At the r2SCAN molecular dynamics level, one impact of a neutral 50 eV Ar atom on fluorinated monoclinic HfO2(-111), with 18.3 F per nm², after 4.6 exchanges per nm² of O for 2 F (incident along the normal, aimed at a point 0.1 Å from the highest Hf atom, on a line that passes 1.35 Å from F 1.2 Å above the top and 1.67 Å from F 1.0 Å above the top, slab at 0 K, depths below the host's highest atom, negative above it) (remark: one trajectory, not a mean) shows an E_k(projectile) at t = 28.7 fs of 13.16 eV, an E_k(projectile) at t = 36 fs of 17.57 eV, an E_k(projectile) at t = 43.1 fs of 17.58 eV and an E_k(projectile) at t = 50.1 fs of 17.56 eV.

At the r2SCAN molecular dynamics level, one impact of a neutral 25 eV Kr atom on Si(100)-(2×1) surface with all dimers doubly occupied by F (one per dimer atom) (normal-incidence trajectory, lateral offset 1.31 Å from Si (2.5 Å below top) and 0.63 Å from Si (3.9 Å below top), T = 0 K, depths from the top host atom (positive into the slab)) (remark: one trajectory, not a mean) shows an E_k(projectile) at t = 1.3 fs of 25.02 eV, an E_k(projectile) at t = 9.8 fs of 24.94 eV, an E_k(projectile) at t = 18.4 fs of 24.47 eV, an E_k(projectile) at t = 27.2 fs of 23.44 eV, an E_k(projectile) at t = 36.1 fs of 22.74 eV and an E_k(projectile) at t = 45.1 fs of 22.45 eV.

At the r2SCAN molecular dynamics level, one impact of a neutral 25 eV Xe atom on single WSe2 sheet (normal incidence, on a line 0.51 Å from Se at the top and 1.48 Å from W 1.7 Å below the top, slab at 0 K, depth measured down from the highest host atom, negative above it) (remark: one trajectory, not a mean) shows an E_k(projectile) at t = 1.3 fs of 25.02 eV, an E_k(projectile) at t = 11.6 fs of 24.97 eV, an E_k(projectile) at t = 22.3 fs of 24.44 eV, an E_k(projectile) at t = 33.4 fs of 21.45 eV, an E_k(projectile) at t = 46.1 fs of 11.25 eV and an E_k(projectile) at t = 49.3 fs of 8.41 eV.

According to r2SCAN molecular dynamics, one impact of a neutral 25 eV Xe atom on bare TiN(100) (incident along the normal, aimed at a point 0.1 Å from the highest Ti atom, on a line that passes 0.10 Å from Ti 0.2 Å below the top and 0.10 Å from N 2.2 Å below the top, slab at 0 K, depths below the host's highest atom, negative above it) (remark: one trajectory, not a mean) has an E_k(projectile) at t = 1.3 fs of 25.03 eV, an E_k(projectile) at t = 11.6 fs of 25.05 eV, an E_k(projectile) at t = 22.3 fs of 25.03 eV, an E_k(projectile) at t = 33 fs of 24.54 eV, an E_k(projectile) at t = 44.1 fs of 19.87 eV and an E_k(projectile) at t = 51.8 fs of 10.88 eV.

According to r2SCAN molecular dynamics, one impact of a neutral 50 eV Ar atom on restructured variant of non-crystalline Si3N4 carrying both NH and F (θ = 30°, impact parameters 0.63 Å to N at 1.0 Å below the top and 1.27 Å to H at 0.8 Å below the top, T = 0 K, depth z positive into the slab from the highest host atom, z < 0 above it) (remark: one trajectory, not a mean; a learned potential made the glass) has an E_k(projectile) at t = 24.2 fs of 29.60 eV, an E_k(projectile) at t = 28 fs of 21.55 eV, an E_k(projectile) at t = 51.1 fs of 2.46 eV, an E_k(projectile) at t = 89.9 fs of 1.71 eV, an E_k(projectile) at t = 110.1 fs of 2.08 eV and an E_k(projectile) at t = 146.5 fs of 2.44 eV.

According to r2SCAN molecular dynamics, one impact of a neutral 25 eV H atom on monolayer hexagonal BN (h-BN), freestanding (normal incidence on a 0 K slab, aimed 0.1 Å off the highest B, the path missing an B at the top by 0.10 Å and an N at the top by 1.38 Å, z measured downward from the host's highest atom, negative above it) (remark: one trajectory, not a mean) has an E_k(projectile) at t = 5.7 fs of 18.22 eV, an E_k(projectile) at t = 6.7 fs of 18.91 eV and an E_k(projectile) at t = 7.8 fs of 19.03 eV.

According to r2SCAN molecular dynamics, one impact of a neutral 15 eV Ar atom on clean W(110) dosed with 14.2 O atoms per nm² (incident along the normal, aimed at a point 0.1 Å from the middle of the widest gap between the top atoms, on a line that passes 1.47 Å from O 1.2 Å above the top and 1.59 Å from O 1.2 Å above the top, slab at 0 K, depths below the host's highest atom, negative above it) (remark: one trajectory, not a mean) has an E_k(projectile) at t = 64.3 fs of 4.76 eV, an E_k(projectile) at t = 77 fs of 6.11 eV, an E_k(projectile) at t = 88.8 fs of 6.33 eV, an E_k(projectile) at t = 100.6 fs of 6.34 eV and an E_k(projectile) at t = 112.3 fs of 6.33 eV.